Calculated properties

| Crystal | Symmetry | System | Method | Remark | Result |
|---|---|---|---|---|---|
| trigonal Ba3SrNb2O9 | P-3m1, No. 164 | -1.5% (10-10) biaxial strain | HSE06 | - | unit cell dimension c 7.576 Å; ρ 5.990 g/cc; ⟨dNN⟩ 2.153 Å; min. O–1NN distance 1.875 Å; longest O bond length in the first coordination shell 2.147 Å; strain perpendicular to the (10-10) plane 1.051 % |
| tetragonal MnCo3Ga4 | P4/mmm, No. 123 | - | r2SCAN | doubtful | unit cell dimension c 12.02 Å |
| TlGeGaF6 | P3 | - | PBEsol | doubtful | unit cell dimension c 5.730 Å |
| tetragonal HfFeGa5 | P4/mmm, No. 123 | -2.4% [100] uniaxial strain | r2SCAN | - | unit cell dimension c 6.688 Å; ρ 8.921 g/cc; ⟨dNN⟩ 2.520 Å; min. Ga–1NN distance 2.374 Å; longest Ga bond length in the first coordination shell 2.898 Å; mean strain normal to the load axis 0.552 % |